First-principles data

When RhTiAs [F-43m] is calculated with DFT (PBEsol), the total (electronic + ionic) dielectric constant is 26.2. We ran DFT (PBEsol) on AlGaInScN4 [Pm] and found that its total (electronic + ionic) dielectric constant is 11.4. We ran DFT (PBEsol) on Rh2As2TeSe [P21] (remark: doubtful) and found that its total (electronic + ionic) dielectric constant is 29.6. When LuLa7Si8O28 [P1] is calculated with r2SCAN meta-GGA, the total (electronic + ionic) dielectric constant is 11.9. We ran r2SCAN+D4 on Ba2CaAl2P4 [C2/m] (remark: doubtful) and found that its total (electronic + ionic) dielectric constant is 16.2. When SnRb2Br2Cl4 [I4/mmm] is calculated with DFT (PBEsol), the total (electronic + ionic) dielectric constant is 8.9. We ran DFT (PBEsol) on Sr2TaNbN2O4 [I4] (remark: doubtful) and found that its total (electronic + ionic) dielectric constant is 47.7. We ran DFT (PBEsol) on CdTlSbCl6 [P312] and found that its total (electronic + ionic) dielectric constant is 14.6. We ran DFT (PBEsol) on HgSiO3 [R-3c] (remark: doubtful) and found that its total (electronic + ionic) dielectric constant is 23.3. When Al4PAsSb2 [Cm] is calculated with DFT (PBEsol) (remark: doubtful), the total (electronic + ionic) dielectric constant is 12.6. When Ti2AlKO6 [C2/c] is calculated with DFT (PBEsol), the total (electronic + ionic) dielectric constant is 9.8. When actinium oxybromide [P4/nmm] is calculated with r2SCAN meta-GGA, the total (electronic + ionic) dielectric constant is 13.1. When CdRbK3P2 [R3m] is calculated with DFT (PBEsol) (remark: doubtful), the total (electronic + ionic) dielectric constant is 8.5. We ran DFT (PBEsol) on RbSeS2 [P1] and found that its total (electronic + ionic) dielectric constant is 15.2. We ran r2SCAN meta-GGA on SnSiN2 [Ima2] and found that its total (electronic + ionic) dielectric constant is 27.9. When AlIrZrMg [F-43m] is calculated with DFT (PBEsol), the total (electronic + ionic) dielectric constant is 37.2. We ran DFT (PBEsol) on Sr2Ca3Bi2O2 [P-4m2] (remark: doubtful) and found that its total (electronic + ionic) dielectric constant is 41.5. We ran DFT (PBEsol) on Zn2AgBO4 [I-42m] (remark: doubtful) and found that its total (electronic + ionic) dielectric constant is 10.9. We ran DFT (PBEsol) on In3Rh3Nb3Li2Na [Imm2] (remark: doubtful) and found that its total (electronic + ionic) dielectric constant is 42.1. We ran DFT (PBEsol) on GaAl2B3N6 [P31m] and found that its total (electronic + ionic) dielectric constant is 10.4. We ran DFT (PBEsol) on Zn3Cd2S4Se [I-4m2] (remark: doubtful) and found that its total (electronic + ionic) dielectric constant is 9.8. We ran DFT (PBEsol) on Yb4H4Br3Cl [I4mm] (remark: doubtful) and found that its total (electronic + ionic) dielectric constant is 10.2. When Rb2KCu3P2 [R-3m] is calculated with DFT (PBEsol), the total (electronic + ionic) dielectric constant is 12.9. We ran DFT (PBEsol) on RbCs3Br4F4 [Amm2] and found that its total (electronic + ionic) dielectric constant is 10.2. When Cd2Si2P3As [C2] is calculated with DFT (PBEsol) (remark: doubtful), the total (electronic + ionic) dielectric constant is 14.0. We ran DFT (PBEsol) on KNaSr2Br6 [R3] and found that its total (electronic + ionic) dielectric constant is 6.1. When Sr8BaAs6 [R-3] is calculated with DFT (PBEsol) (remark: doubtful), the total (electronic + ionic) dielectric constant is 18.3. When AgLi3K4Se4 [I-42m] is calculated with DFT (PBEsol), the total (electronic + ionic) dielectric constant is 9.1. When MgZnAgF5 [Cmc21] is calculated with DFT (PBEsol), the total (electronic + ionic) dielectric constant is 7.5. When KNa2P [Fm-3m] is calculated with DFT (PBEsol) (remark: doubtful), the total (electronic + ionic) dielectric constant is 17.8. When Nb2GeO6 [Cc] is calculated with r2SCAN meta-GGA, the total (electronic + ionic) dielectric constant is 36.7. We ran DFT (PBEsol) on MgBeZn2O4 [I-42m] and found that its total (electronic + ionic) dielectric constant is 8.1.